DFT results

compound	case	method	remark	result
the gas-phase dissociative electron attachment e⁻ + NiHF → NiF⁻ + H	-	CCSD(T)//ωB97X-D3(BJ)	not checked against measurements; a ground state's spin is unsure; an electronic state is unsure	thermochemical threshold energy at 0 K 1.38 eV
a-InGaZnO4 (low density, 5.53 g/cc)	Ga atom (bonded to 4 O; 3.99 Å from the defect) at an O vacancy holding two H (charge +2; as one H on metal and a hydroxyl; the missing O was bonded to 3 In and 1 Ga; nearest metals Ga at 1.9 Å, In at 2.3 Å, In at 2.4 Å, In at 2.6 Å and In at 3.5 Å)	LAK on r²SCAN geometries	such values missed their lab check; a learned potential made the glass; includes a lasting rearrangement of the glass	quadrupole coupling C_Q of ⁷¹Ga 17.9 MHz